DFT results

[r2SCAN meta-GGA] amorphous In-Ga oxide (In:Ga = 2:1), In atom (neighbours O at 2.11, 2.12, 2.16, 2.19, 2.29 and 2.35 Å; nearest metal Ga at 3.05 Å; 2.94 Å from the defect) at interstitial H (charge +1; as a hydroxyl; nearest metals Ga at 2.4 Å, Ga at 2.4 Å, Ga at 2.4 Å, In at 2.8 Å and In at 2.9 Å) (remark: such values missed their lab check, which had only other elements; a learned potential made the glass): quadrupole coupling C_Q of ¹¹⁵In = -139 MHz, field-gradient asymmetry η = 0.69
[r2SCAN with semicore states] amorphous indium zinc oxide with an atomic In:Zn ratio of 5:1, In atom (bonded to 6 O at 2.13 to 2.41 Å), melt-quench model no. 5, without defects (remark: such values missed their lab check, which had only other elements; a learned potential made the glass): quadrupole coupling C_Q of ¹¹⁵In = -185 MHz
[r2SCAN meta-GGA] amorphous In-Ga-Zn-O (In:Ga:Zn = 3:2:1), In atom (bonded to 4 O; to 5 O without the defect; 2.20 Å from the defect) at an O vacancy (charge +2; the missing O was bonded to 1 In, 1 Ga and 2 Zn; nearest metals In at 2.2 Å, Zn at 2.3 Å, Ga at 2.5 Å, Zn at 2.6 Å and In at 3.6 Å) (remark: such values missed their lab check, which had only other elements; a learned potential made the glass; includes a lasting rearrangement of the glass; the sign means little, as η is near 1): quadrupole coupling C_Q of ¹¹⁵In = 185 MHz, field-gradient asymmetry η = 0.94
[LAK on r2SCAN geometries] amorphous indium zinc oxide with an atomic In:Zn ratio of 2:1, In atom (bonded to 5 O; 3.45 Å from the defect) at an O vacancy (charge 0; the missing O was bonded to 3 In; nearest metals In at 1.7 Å, In at 2.1 Å, In at 3.4 Å, In at 3.6 Å and In at 3.8 Å) (remark: such values missed their lab check, which had only other elements; a learned potential made the glass; it may ionize in a larger cell): quadrupole coupling C_Q of ¹¹⁵In = 102 MHz
[r2SCAN meta-GGA] amorphous indium gallium oxide with an atomic In:Ga ratio of 3:1, In atom (bonded to 6 O; 3.49 Å from the defect) at interstitial H (charge +1; as a hydroxyl; nearest metals In at 2.5 Å, In at 2.7 Å, In at 2.9 Å, In at 3.2 Å and In at 3.3 Å) (remark: such values missed their lab check, which had only other elements; a learned potential made the glass): quadrupole coupling C_Q of ¹¹⁵In = 188 MHz, field-gradient asymmetry η = 0.78
[HSE06 on r2SCAN geometries] amorphous In2O3, In atom (bonded to 5 O; to 6 O without the defect; 2.66 Å from the defect) at an O vacancy holding one H (charge +1; as H on metal; the missing O was bonded to 4 In; nearest metals In at 1.9 Å, In at 2.2 Å, In at 2.2 Å, In at 2.7 Å and In at 3.4 Å) (remark: such values missed their lab check, which had only other elements; a learned potential made the glass): quadrupole coupling C_Q of ¹¹⁵In = 168 MHz